Computed values

1. Y<sub>2</sub>Ge<sub>2</sub>O<sub>7</sub> (#12), +1% biaxial strain in the (001) plane: GGA-PBEsol (remark: without LO-TO splitting) maximum zone-center phonon frequency (no LO-TO splitting) 922 cm^-1
2. CaPtAl (#129): HSE06 min. optical phonon freq. at Γ (imag. as negative) 82.25 cm^-1